compound, space group, system, method, remark, result
gallium antimonide GaSb, F-43m, "PKA on the Ga sublattice, primary knock-on atom with 4 bonds to Sb, given 24.8 eV of kinetic energy along [-1 0.15 0.55], 46° from head-on with a bonded neighbor, aimed 1.2 Å wide of the Sb atom 4.9 Å ahead, one 144-atom simulation at 0 K", r²SCAN molecular dynamics, -, PKA kinetic energy at t = 653.06 fs 0.22 eV; PKA kinetic energy at t = 976.9 fs 0.04 eV; PKA kinetic energy at t = 1464.4 fs 0.02 eV; PKA kinetic energy at t = 2196.99 fs 0.02 eV
GaP, F-43m, "recoiling P atom, bonded to 4 Ga, 144-atom cell at 0 K, kicked about 3° off [-1-1-1], 3° from pointing at a bonded neighbour, on a line that passes 0.1 Å from the Ga atom 2.4 Å ahead, one trajectory after a recoil of 14.3 eV", r²SCAN molecular dynamics, the pseudopotentials are a few % off in the closest collision, PKA kinetic energy at t = 39.36 fs 3.72 eV; PKA kinetic energy at t = 59.81 fs 2.51 eV; PKA kinetic energy at t = 89.65 fs 0.10 eV; PKA kinetic energy at t = 131.03 fs 2.41 eV; PKA kinetic energy at t = 193.48 fs 0.07 eV; PKA kinetic energy at t = 293.54 fs 0.06 eV
indium gallium zinc oxide InGaZnO4, -, "PKA on the O sublattice, layered, Ga/Zn-ordered structure, axes b < a < c, bonded to 2 Ga and 2 Zn, 182-atom cell at 0 K, kicked about 3° off [-100], 58° from pointing at a bonded neighbour, on a line that passes 0.5 Å from the Ga atom 3.9 Å ahead, one trajectory after a recoil of 24.8 eV", r²SCAN molecular dynamics, "may be off, as a trajectory didn't conserve energy well", PKA kinetic energy at t = 27.81 fs 7.46 eV; PKA kinetic energy at t = 41.12 fs 5.77 eV; PKA kinetic energy at t = 62.54 fs 2.44 eV; PKA kinetic energy at t = 94.19 fs 0.34 eV; PKA kinetic energy at t = 138.45 fs 0.14 eV; PKA kinetic energy at t = 207.8 fs 0.11 eV